Simulation summary

r2SCAN+rVV10 predicts that the reaction O-H* + SiMe3(NHSiMe3) → O-SiMe3* + SiMe3(NH2) (first ligand exchange) on α-cristobalite SiO2(101) with 4.9 single silanols per nm² (1.63 nm² cell) (remark: not checked against measurements) has an adsorption energy prior to reaction, negative for binding of -0.93 eV, an overall reaction energy, from separated reactants to separated products of -0.74 eV, an E(separated products, best site found) − E(separated reactants) of -0.83 eV, an E(adsorbed products) − E(separated reactants), before desorption of -1.30 eV and a ΔE_des of the gaseous product of 0.56 eV. RPBE//r2SCAN+rVV10 predicts that the etch step (*O)2(*SiH)SiH + HCl(g) → (*O)2SiHCl + *SiH2 (HCl breaking the Si-Si dimer bond; O inserted in two of its back bonds) on Si(100)-(2×1), with one H on each dimer atom (1.18 nm² cell) (remark: not checked against measurements) has a pre-reaction adsorption energy, negative for a bound state of 0.08 eV and an energy of the product relative to the separated reactants of -1.03 eV.